First-principles data

1. bare Rh(111), surface Rh atom (bonded to 9 Rh, and to Cl of the adsorbate; 0.1 Å above the adsorbate-free surface's top heavy atom; one of 2 alike) beside intact adsorbed SiMe2Cl2, coverage 1.01 per nm²: r2SCAN on r2SCAN+rVV10 geometries (remark: at best metastable, as a reacted form is lower) Rh Bader charge (ground state) 0.02 e, final-state Bader charge of Rh, including the core-hole charge -0.10 e